First-principles data

Mg5Pt2Ga5 (C2/m)
functional: DFT (r2SCAN)
interband imaginary permittivity ε″ at 0.5 eV: 83
interband imaginary permittivity ε″ at 0.75 eV: 60
interband imaginary permittivity ε″ at 1 eV: 50
interband imaginary permittivity ε″ at 1.25 eV: 42
interband imaginary permittivity ε″ at 1.5 eV: 32
interband imaginary permittivity ε″ at 2 eV: 21

orthorhombic EuSi (Cmcm, #63)
functional: DFT (r2SCAN)
interband imaginary permittivity ε″ at 3 eV: 11
interband imaginary permittivity ε″ at 5 eV: 8.4

tetragonal Ba2Pd4InAs3 (P-4m2, #115)
functional: DFT (r2SCAN)
interband imaginary permittivity ε″ at 3 eV: 6.9
interband imaginary permittivity ε″ at 5 eV: 6.5

orthorhombic BaBi5 (Cmmm, #65)
functional: r2SCAN+rVV10
interband imaginary permittivity ε″ at 0.5 eV: 98
interband imaginary permittivity ε″ at 0.75 eV: 67
interband imaginary permittivity ε″ at 1 eV: 48
interband imaginary permittivity ε″ at 1.25 eV: 40
interband imaginary permittivity ε″ at 1.5 eV: 28
interband imaginary permittivity ε″ at 2 eV: 27